Computed values

| Crystal | Space group | Functional | Maximum magnetic moment on an individual atom [μ_B] | μ_0M_s [T] | Magnitude of the spin polarization at the Fermi level [%] | Magnetic energy difference ΔE = E_other − EFM (lowest-energy other order) [meV per magnetic atom] |
|---|---|---|---|---|---|---|
| ZrMnFe | Amm2 | DFT (PBEsol) | 1.28 | 0.00 | 0.00 | -7 |